Computed values

Q: What does LDA give for Hg1 Pb2 Se4 Sn1 [P2/m]?
A: The lowest ω_opt(Γ) (< 0 if imaginary) is 32.28 cm^-1.

Task: estimate the PBEsol result for Ca2 Cu1 Pd3 [R-3m].
Answer: lowest ω_opt(Γ) (< 0 if imaginary) 67.81 cm^-1, basal-plane ρe-ph at room temperature 12.23 micro-ohm cm, phonon-limited resistivity along the c axis at room temperature 9.090 micro-ohm cm, EPC constant λ 0.162 and average distance an electron travels between collisions at room temperature 15.68 nm

Q: What does rev-vdW-DF2 give for Ta5V [P4/mmm]?
A: The lowest ω_opt(Γ) (< 0 if imaginary) is 52.20 cm^-1.

Task: estimate the EAM (force field) result for TaPt8 [I4/mmm].
Answer: lowest ω_opt(Γ) (< 0 if imaginary) 76.49 cm^-1